compound  system  method  remark  O-Hf bond length (min) [Å]  longest O–Hf bond length [Å]  d(O–Al_ads) [Å]
hydroxylated monoclinic HfO2(-111), with 2.3 terminal OH and 2.3 bridging OH per nm²  surface O atom (bonded to 2 Hf, and to Al of the adsorbate; 0.7 Å below the adsorbate-free surface's top heavy atom) beside the adsorbed product of the step O-H* + O-AlMe(OiPr)* → (O)2Al(OiPr)* + CH4 (earlier: AlMe2(OiPr) monomer binds at O-H and loses Me as CH4), coverage 0.76 per nm²  r2SCAN+rVV10  the product may have lower forms  2.02  2.23  1.75